free pair of neutral titanium and tin atoms, lowest electronic state found, head-on collision, by centre-of-mass energy; scalar-relativistic LDA (remark: not checked against measurements); distance of closest approach (at 1000 eV) 0.605 Å; distance of closest approach (at 3000 eV) 0.4195 Å
4-atom rhodium cluster supported on monolayer PtSe$_{2}$ in the 1T phase, lowest heaped or upright form; r2SCAN+rVV10; shortest Rh-Rh distance within the cluster 2.49 Å; shortest distance to a surface Se atom 2.34 Å; net Bader charge on the cluster 0.30 e; net Hirshfeld spin moment on the cluster 3.5 μB; adhesion energy against the free cluster frozen in this shape (positive if bound) 5.76 eV
anatase TiO$_{2}$ co-doped with 1 Be substituting for Ti and 2 interstitial H per 16 formula units, lowest arrangement found, stress-free; HSE06 on r2SCAN+rVV10 geometries (remark: the same calculation in r2SCAN+rVV10 missed its lab check; the rutile cell is partly reconstructed; the rutile cell can't hold a distortion that may lower it; these methods wrongly put other TiO2 phases below rutile); energy relative to the rutile phase -50.0 meV per formula unit
gaseous SiH(OEt)3, name: triethoxysilane; PBE0-D3(BJ)//ωB97X-D3(BJ) (remark: not checked against measurements); vertical ionization energy 9.77 eV; adiabatic ionization energy 9.25 eV
amorphous multicomponent oxide with In, Ga and Zn cations in a mole ratio of 2:2:1, O atom (of a hydroxyl; neighbours In at 2.17 Å (which has 5 O), In at 2.30 Å (6 O), In at 2.52 Å (6 O); H at 0.992 Å; 0.99 Å from the defect) at interstitial H (charge -1; as a hydroxyl; nearest metals In at 2.6 Å, Ga at 2.7 Å, In at 2.8 Å, In at 2.9 Å and In at 2.9 Å); LAK ΔSCF on r2SCAN geometries (remark: a learned potential made the glass; the structure isn't a minimum in HSE06; metals trap two of the electrons, and in HSE06 such forms are almost never as stable as charge +1; includes a lasting rearrangement of the glass; without the cell's charged background, about 0.2 eV higher per unit of positive charge); core-level O 1s binding-energy shift (relative to its element's mean in the defect-free film) 0.72 eV
SiI$_{4}$ in the solid state, molecular crystal, space group Pa-3, 8 formula units per primitive cell; r2SCAN+rVV10//rev-vdW-DF2 (remark: the same calculation in rev-vdW-DF2 missed its lab check on differences between like compounds); static sublimation energy (no vibrations) 76.7 kJ/mol; sublimation enthalpy at 298 K 71.8 kJ/mol
monoclinic HfO2 (P21/c), interstitial Ta, charge -2, spin 1/2, about C1 symmetry, nucleus: Hf with 7 O at 2.09 to 2.26 Å, 2.86 Å from the atom with the most spin; HSE06 hybrid DFT (remark: hardly checked against measurements for such a metal; this charge is never the stable one; the orbital term is left out, and may be large; the isotropic part lacks core polarization); principal ¹⁷⁷Hf hyperfine value (smallest in size) -11.6 MHz; principal ¹⁷⁷Hf hyperfine value (middle in size) -12.4 MHz; principal ¹⁷⁷Hf hyperfine value (largest in size) -17.9 MHz
perovskite SrTiO3 with 2 Ta for Ti and 1 Sr vacancy in 4 formula units, lowest arrangement found, stress-free, space group C2, pseudocubic axes a ≤ b ≤ c, single domain at 0 K and fixed strain; r2SCAN+rVV10 with PBEsol's Born charges and ε∞ (remark: this method missed its lab check; the cell is polar, so this may be a frozen ferroelectric's response; its symmetry isn't settled; omits the quantum motion that keeps real SrTiO3 non-polar); permittivity between fields of ±1 MV/cm (along a) 166; polarization induced by 1 MV/cm (along a) 14.62 μC/cm²; energy density stored at 1 MV/cm (along a) 5.53 J/cm³
6-cation-layer α-Al$_{2}$O$_{3}$(11$\bar{2}$0) slab (corundum, R$\bar{3}$c) in vacuum, indexed on a 4.8 × 4.8 × 13.0 Å cell, with 1 NH3 taken up on each face per 36 Å² cell; one-shot HSE06 on r2SCAN+rVV10 orbitals and geometries (remark: not checked against measurements; sensitive to the arrangement of H); change in ionisation energy from the bare film (from the bulk band edge, mean of both faces) -2.13 eV
reaction Ti(Cp)* + H* → Ti* + CpH* on Al-terminated γ-TiAl(110); optB88-vdW//rev-vdW-DF2 (remark: the same calculation in rev-vdW-DF2 missed its lab check; only an estimate, as no saddle converged); activation barrier from the separately adsorbed reactants 2.88 eV
unsupported (112) nanosheet comprising 8 cationic layers of t-Hf$_{0.5}$Zr$_{0.5}$O$_{2}$ (P42/nmc), indexed on a 3.6 × 3.6 × 5.2 Å cell, Hf and Zr in alternate planes, with 1 × (O replaced by 2 Cl) on each face per 37 Å² cell; r2SCAN+rVV10 (remark: not checked against measurements; the film left that phase as it relaxed, and what it became depends on the search); mean bond length in cation layer 1 (counted from the surface, mean of both faces) 2.164 Å; mean bond length in cation layer 2 (counted from the surface, mean of both faces) 2.125 Å; mean bond length in cation layer 3 (counted from the surface, mean of both faces) 2.136 Å; mean bond length in cation layer 4 (counted from the surface, mean of both faces) 2.134 Å
Sb-doped InGaZnO$_{4}$ (R3m, 25% of Zn sites substituted, 3.1×10²¹ cm⁻³), crystal with Ga and Zn in separate layers, periodic array of neutral dopants, at the undoped r2SCAN lattice, site symmetry m, no spin-orbit coupling; HSE06 on r2SCAN geometries (remark: not checked against measurements; the mass is rough, as the band is strongly mixed); band velocity relative to the undoped band's (corrected for the array's band folding, at the Fermi surface) 0.87